Compound	Symmetry	Method	Lattice thermal conductivity at 300 K by Slack's formula [W/(m K)]	measured
chalcopyrite silver gallium telluride	-	Slack's formula on r²SCAN+rVV10's elastic constants	1.2	thermal conductivity = 1 W/(m K) (chalcopyrite, 300 K)
GeO8Zr3	P-43m, No. 215	Slack's formula on r²SCAN's elastic constants	11.0	-